Simulation summary

Within MACE-MPA-0 (machine-learned potential), RhCd2 (space group No. 123) is found to have an atomic volume of 22 Å³ per atom.
MgZnGeSiO6 (space group R3) was studied in MACE-MPA-0 (machine-learned potential), where its atomic volume equals 10 Å³ per atom.